Calculated properties

[DFT-PBE] W3Cr2MoN6 in R3 (remark: doubtful: it includes the strain energy of another functional's geometry): formation energy referenced to the R3 phases of WMoN2 and WCrN2 = 10.69 meV atom⁻¹
[DFT-PBEsol] tungsten chromium molybdenum nitride W3CrMo2N6 in R3 (remark: doubtful: the cell and its end members may not have kept one structure): formation energy referenced to the R3 phases of WMoN2 and WCrN2 = 6.571 meV atom⁻¹